Calculated properties

1. rhombohedral Cr2PbRb2O8 (R-3m): r²SCAN+rVV10 formation energy from the elements -2.0 eV/atom
2. orthorhombic CoFeP (Pnma): DFT (r2SCAN) formation energy from the elements -0.4 eV/atom
3. monoclinic AuLiI2 (C2/c): r²SCAN+rVV10 formation energy from the elements -0.6 eV/atom
4. cubic CuLaO3: DFT (r2SCAN) formation energy from the elements -2.2 eV/atom
5. DyTl2In (P4/mmm): DFT (r2SCAN) formation energy from the elements -0.4 eV/atom
6. cubic HfGe (Fm-3m): DFT (r2SCAN) formation energy from the elements -0.7 eV/atom
7. BaNiO3-type barium titanium selenide: rev-vdW-DF2 formation energy from the elements -1.6 eV/atom
8. rhombohedral In2ErPmTe4 (R-3m): DFT (r2SCAN) formation energy from the elements -1.2 eV/atom
9. tetragonal MnLi4OF4 (I4/mmm): DFT (r2SCAN) formation energy from the elements -2.9 eV/atom
10. rhombohedral Ca3H4(CN2) (R-3m): r²SCAN+rVV10 formation energy from the elements -0.8 eV/atom
11. MgAgGa (Pnma): DFT (r2SCAN) formation energy from the elements -0.1 eV/atom
12. ThHfSn (P4/nmm): DFT (r2SCAN) formation energy from the elements -0.5 eV/atom
13. monoclinic CsSbS2 (C2/c): DFT (r2SCAN) formation energy from the elements -0.9 eV/atom
14. monoclinic Er4Pb4SrSe11 (C2/m): DFT-PBEsol formation energy from the elements -1.3 eV/atom
15. monoclinic antimony sulfochloride (C2/m): r²SCAN+D4 formation energy from the elements -0.6 eV/atom
16. tetragonal PtRb2Cl2F4 (I4/mmm): r²SCAN+rVV10 formation energy from the elements -2.1 eV/atom
17. cubic germanium diphosphide (Pa-3): DFT (r2SCAN) formation energy from the elements 0.1 eV/atom
18. ZrCl4 (C2/m): r²SCAN+rVV10 formation energy from the elements -2.1 eV/atom; vs measured: ZrCl4 (P2/c): formation enthalpy -233 kcal/mol (298 K)
19. rhombohedral Bi2CaTe4 (R-3m): optB86b-vdW formation energy from the elements -0.6 eV/atom
20. tetragonal Ir4RbP3 (P4/mmm): DFT (r2SCAN) formation energy from the elements -0.6 eV/atom
21. KSr2IO6 (R-3): r²SCAN+rVV10 formation energy from the elements -2.0 eV/atom
22. rhombohedral Sc2K2Se3S (R3m): r²SCAN+rVV10 formation energy from the elements -1.9 eV/atom
23. vacancy-ordered double perovskite Cs2PtBr6 (Fm-3m): r²SCAN+rVV10 formation energy from the elements -1.2 eV/atom
24. HgNbVO6 (Cm): r²SCAN+D4 formation energy from the elements -2.2 eV/atom
25. orthorhombic ZrCuRbTe3 (Cmc21): hybrid DFT (HSE06) formation energy from the elements -1.0 eV/atom
26. HfTaCAs (P-6m2): DFT (r2SCAN) formation energy from the elements -0.9 eV/atom
27. 1T-hafnium(IV) selenide: r²SCAN+D4 formation energy from the elements -1.6 eV/atom
28. rhombohedral HfCdBi2O6 (R3): hybrid DFT (HSE06) formation energy from the elements -1.8 eV/atom
29. monoclinic hafnium triselenide (P21/m): r²SCAN+D4 formation energy from the elements -1.2 eV/atom
30. LuAsO4 (Cmcm): DFT (r2SCAN) formation energy from the elements -2.5 eV/atom
31. monoclinic ThMn2Tl2Se5 (C2/m): DFT (r2SCAN) formation energy from the elements -1.1 eV/atom
32. cubic CoBaKF6 (F-43m): r²SCAN+U formation energy from the elements -3.1 eV/atom